DFT results

Within DFT (r2SCAN), PbHgSn2Se4 [Pmmm] is found to have a density of states within about 0.2 eV of the Fermi energy of 0.131 states/eV per atom.

tetragonal Au1 Ba2 Ca1 Sr1 [P4/mmm, tetragonal] was studied in HISS+SOC, where its density of states within about 0.2 eV of the Fermi energy equals 0.773 states/eV per atom.

tetragonal Pt4 Ti3 [I4/mmm, tetragonal] was studied in optB86b-vdW, where its density of states within about 0.2 eV of the Fermi energy equals 0.762 states/eV per atom.

Within DFT (r2SCAN), tetragonal Nb2 Ru3 Sc1 [P4/mmm, tetragonal] (on the lattice of YNb2Ru3) is found to have a density of states within about 0.2 eV of the Fermi energy of 0.828 states/eV per atom, an intraband plasma frequency ωp (isotropic average) of 4.134 eV, a basal-plane Drude plasma energy ħω_p of 3.981 eV, a c-axis Drude plasma frequency of 4.425 eV, a ρ × λ (directional average) of 11.19 10⁻¹⁶ Ω m² and a basal-plane ρλ of 13.09 10⁻¹⁶ Ω m².

hexagonal Al3 Ir2 Ni1 Ti3 [P-62m, hexagonal] (+4.5% biaxial strain in the (0001) plane) was studied in r2SCAN+rVV10, where its density of states within about 0.2 eV of the Fermi energy equals 0.474 states/eV per atom, its strain energy Es equals 60.04 meV atom⁻¹ and its mean in-plane normal stress in the tension-positive convention equals 13.63 GPa.

Within DFT (r2SCAN), tetragonal Ni1 Ti1 V1 [I4mm, tetragonal] is found to have a density of states within about 0.2 eV of the Fermi energy of 1.024 states/eV per atom, a mean Fermi velocity ⟨vF⟩ of 2.426 10⁵ m/s, an intraband plasma frequency ωp (isotropic average) of 4.215 eV, a basal-plane Drude plasma energy ħω_p of 3.983 eV, a c-axis Drude plasma frequency of 4.644 eV and a ρ × λ (directional average) of 8.853 10⁻¹⁶ Ω m².

NiCu3 [Pmmm] was studied in hybrid DFT (HSE06), where its density of states within about 0.2 eV of the Fermi energy equals 0.294 states/eV per atom and its mean Fermi velocity ⟨vF⟩ equals 7.904 10⁵ m/s.

Within rVV10, tetragonal Co1 Mo2 [I4/mcm, tetragonal] is found to have a density of states within about 0.2 eV of the Fermi energy of 1.144 states/eV per atom.

Within TM, hexagonal Bi1 Se2 Ti1 [P-6m2, hexagonal] (remark: doubtful) is found to have a density of states within about 0.2 eV of the Fermi energy of 0.531 states/eV per atom.

Within HISS, trigonal Al3 B1 N2 P2 [P3m1, trigonal] is found to have a density of states within about 0.2 eV of the Fermi energy of 0.067 states/eV per atom.

Within DFT (LDA), cubic TiAl3 (+1% uniaxial strain along [110], other dimensions held) is found to have a density of states within about 0.2 eV of the Fermi energy of 0.584 states/eV per atom, a mean Fermi velocity ⟨vF⟩ of 5.208 10⁵ m/s, a strain energy Es of 1.063 meV atom⁻¹ and a stress along the uniaxial loading direction (positive for tension) of 2.218 GPa.

Within DFT (r2SCAN), rhombohedral Ag2 C1 V2 [R-3m, rhombohedral] is found to have a density of states within about 0.2 eV of the Fermi energy of 0.696 states/eV per atom, an intraband plasma frequency ωp (isotropic average) of 3.928 eV, a basal-plane Drude plasma energy ħω_p of 4.212 eV, a c-axis Drude plasma frequency of 3.286 eV, a ρ × λ (directional average) of 11.54 10⁻¹⁶ Ω m² and a basal-plane ρλ of 10.22 10⁻¹⁶ Ω m².

rhombohedral Al3 Hf2 Zn1 [R-3m, rhombohedral] was studied in DFT (r2SCAN), where its density of states within about 0.2 eV of the Fermi energy equals 0.388 states/eV per atom.

tetragonal Ag1 Cu1 Pt1 [P4/nmm, tetragonal] was studied in r2SCAN-L, where its density of states within about 0.2 eV of the Fermi energy equals 0.366 states/eV per atom.

cubic Nb [Im-3m, cubic] (-1% biaxial strain in the (001) plane) was studied in vdW-DF-cx, where its density of states within about 0.2 eV of the Fermi energy equals 1.513 states/eV per atom, its mean Fermi velocity ⟨vF⟩ equals 5.657 10⁵ m/s, its strain energy Es equals 2.636 meV atom⁻¹ and its mean in-plane normal stress in the tension-positive convention equals -2.649 GPa.

tetragonal Fe1 Ni1 Pt1 [I4mm, tetragonal] (+2.4% biaxial strain in the (110) plane) was studied in PBEsol+SOC, where its density of states within about 0.2 eV of the Fermi energy equals 0.878 states/eV per atom, its maximum atom-resolved spin moment equals 2.830 μ_B and its maximum absolute site-resolved orbital moment m_orb equals 0.064 μ_B.

Within DFT (LDA), rhombohedral Ni1 Pd1 Pt1 Si3 [R3m, rhombohedral] is found to have a density of states within about 0.2 eV of the Fermi energy of 0.364 states/eV per atom.

Within hybrid DFT (HSE06), trigonal ordered Sr0.5Ca0.5AuGa [P-3m1, trigonal] (-1.5% uniaxial strain along [1-100]) is found to have a density of states within about 0.2 eV of the Fermi energy of 0.444 states/eV per atom, a strain energy Es of 1.326 meV atom⁻¹ and a stress along the uniaxial loading direction (positive for tension) of -1.331 GPa.

Within DFT-PBEsol, tetragonal Cu4 Ni1 [I4/m, tetragonal] (+1.2% biaxial strain in the (001) plane) is found to have a density of states within about 0.2 eV of the Fermi energy of 0.431 states/eV per atom, a strain energy Es of 1.536 meV atom⁻¹ and a mean in-plane normal stress in the tension-positive convention of 1.754 GPa.

tetragonal Al1 Rh1 [I4_1/amd, tetragonal] (on the lattice of AlCu) was studied in DFT (r2SCAN), where its density of states within about 0.2 eV of the Fermi energy equals 0.669 states/eV per atom, its mean Fermi velocity ⟨vF⟩ equals 4.363 10⁵ m/s, its intraband plasma frequency ωp (isotropic average) equals 5.788 eV, its basal-plane Drude plasma energy ħω_p equals 5.733 eV, its c-axis Drude plasma frequency equals 5.897 eV and its ρ × λ (directional average) equals 8.264 10⁻¹⁶ Ω m².

tetragonal Mg1 Zn2 Zr1 [P4/mmm, tetragonal] was studied in DFT-PBEsol, where its density of states within about 0.2 eV of the Fermi energy equals 0.518 states/eV per atom, its mean Fermi velocity ⟨vF⟩ equals 5.122 10⁵ m/s, its polycrystalline shear modulus in the Voigt-Reuss-Hill approximation equals 40.87 GPa, its Young's modulus E in the Hill approximation equals 104.9 GPa, its second-order elastic constant C11 equals 110.1 GPa and its second-order elastic constant C12 equals 67.17 GPa.

cubic Ag1 Cu1 [Pm-3m, cubic] was studied in DFT-PBEsol, where its density of states within about 0.2 eV of the Fermi energy equals 0.305 states/eV per atom, its second-order elastic constant C11 equals 134.8 GPa, its second-order elastic constant C12 equals 137.6 GPa and its second-order elastic constant C44 equals 81.64 GPa.

Within HSEsol, tetragonal C1 Ge3 Pb4 [P-4m2, tetragonal] (+3% biaxial strain in the (001) plane) is found to have a density of states within about 0.2 eV of the Fermi energy of 0.230 states/eV per atom, a strain energy Es of 11.40 meV atom⁻¹ and a mean in-plane normal stress in the tension-positive convention of 2.045 GPa.

RuCu3Al4 [P4/mmm] was studied in DFT-PBEsol, where its density of states within about 0.2 eV of the Fermi energy equals 0.256 states/eV per atom.

trigonal Hf2 Se3 Te3 Ti1 [P3m1, trigonal] (at 0.5 GPa) was studied in rVV10, where its density of states within about 0.2 eV of the Fermi energy equals 0.306 states/eV per atom.

Within r2SCAN+SOC, rhombohedral Cu2 In1 Sn4 [R-3m, rhombohedral] is found to have a density of states within about 0.2 eV of the Fermi energy of 0.350 states/eV per atom.

Within r2SCAN+rVV10, orthorhombic Pt1 Si2 V2 [Immm, orthorhombic] is found to have a density of states within about 0.2 eV of the Fermi energy of 0.606 states/eV per atom.

Within optB88-vdW, orthorhombic C1 Nb1 V2 [Cmcm, orthorhombic] is found to have a density of states within about 0.2 eV of the Fermi energy of 0.527 states/eV per atom.

tetragonal Al1 Mo1 Rh2 [I4/mmm, tetragonal] was studied in optPBE-vdW, where its density of states within about 0.2 eV of the Fermi energy equals 0.927 states/eV per atom, its mean Fermi velocity ⟨vF⟩ equals 2.638 10⁵ m/s, its spin polarization P close to the Fermi level equals -2.86 %, its maximum atom-resolved spin moment equals 0.111 μ_B, its intraband plasma frequency ωp (isotropic average) equals 4.399 eV and its basal-plane Drude plasma energy ħω_p equals 4.648 eV.

tetragonal Ca1 Ga2 Ni1 Pt1 [I-4m2, tetragonal] was studied in HSEsol, where its density of states within about 0.2 eV of the Fermi energy equals 0.303 states/eV per atom.

Within hybrid DFT (HSE06), tetragonal Fe1 Mn1 Se2 [P-4m2, tetragonal] is found to have a density of states within about 0.2 eV of the Fermi energy of 0.236 states/eV per atom, a spin polarization P close to the Fermi level of 95.61 % and a maximum atom-resolved spin moment of 3.986 μ_B.

hexagonal C1 Ga1 Nb1 Ti1 [P-6m2, hexagonal] was studied in DFT (LDA), where its density of states within about 0.2 eV of the Fermi energy equals 0.300 states/eV per atom.